compound  space group  case  method  remark  formation energy [eV]
Pb1 Sr3 Te4  P4/mmm  Sr_i^× defect, 32-atom simulation cell, with respect to the elemental phases  WC  doubtful: it includes the strain energy of another functional's geometry  -0.8